Computed values

We ran r2SCAN+DMFT at 600 K with a fixed double counting on ScNbMn4 (space group #160) (double counting: fixed, bands: r2scan, kelvin: 600) and found that its share of the density of states projected onto magnetic ions at the poorer gap edge in dynamical mean-field theory (0 if there is no gap or a wide band sets it) is 0.00 %. When Be(SCN)2 (space group #115) is calculated with r2SCAN+rVV10, the formation energy is -0.06 eV per atom. We ran hybrid DFT (HSE06) on Rb2CaSc2Te5 (space group #160) and found that its calculated Eg is 0.94 eV. We ran hybrid DFT (HSE06) on CuMg4V2O10 (space group C2/m) and found that its volume per atom is 10.8 A^3/atom. We ran r2SCAN+rVV10 on Cs8AuTl6In5 (space group #148) and found that its formation energy is -0.27 eV per atom. When LaAg5In2 (space group #166) is calculated with DFT (r2SCAN), the mass per unit volume is 8.81 g/cm³, the E_hull (compound itself excluded from the hull) is 67 meV atom⁻¹, the cohesive energy is 3.08 eV per atom and the DOS at the Fermi level is 0.52 per eV per atom. We ran DFT (r2SCAN) on Fe3NiGe4 (space group #146) and found that its B0 is 118 GPa. We ran DFT (r2SCAN) on Zn3GaN3 (space group #160) and found that its B0 is 161 GPa.